DFT-r2SCAN gives La2YSbO7 (Imma, #74) an rms displacement of La along the a axis at 298 K of 0.089 Å, an rms displacement of La along the b axis at 298 K of 0.068 Å, a La c-axis RMS displacement at 298 K of 0.084 Å, an rms displacement of Y along the a axis at 298 K of 0.065 Å, an rms displacement of Y along the b axis at 298 K of 0.061 Å and an Y c-axis RMS displacement at 298 K of 0.064 Å.

r2SCAN+U gives Co2SiO4 (Pnma, #62) a Co RMS displacement per axis at 298 K of 0.072 Å, a Si RMS displacement per axis at 298 K of 0.063 Å and an O RMS displacement per axis at 298 K of 0.077 Å.

DFT-r2SCAN gives antiperovskite Li3OBr (Pm-3m, #221) a theoretical band-gap energy of 5.17 eV.

r2SCAN+rVV10 gives monoclinic ferroelectric Sn2P2S6 (calculated at 300 K) an a-axis κph within one 100 nm crystallite of 0.62 W m⁻¹ K⁻¹, a lattice thermal conductivity along the b axis within a single 100 nm grain of 0.52 W m⁻¹ K⁻¹ and a κL along c in a single 100 nm grain of 0.51 W m⁻¹ K⁻¹.